1. Nb3CN2 (P-6m2, hexagonal), V(Nb) (q = 0) center (next to 6 N), simulation box of 24 atoms: SCAN electronic density of states near the Fermi level (within about 0.4 eV) 0.353 states/eV per atom
2. 1T-platinum ditelluride, Pt(Te) (q = 0) center, simulation box of 27 atoms: PBE electronic density of states near the Fermi level (within about 0.4 eV) 0.364 states/eV per atom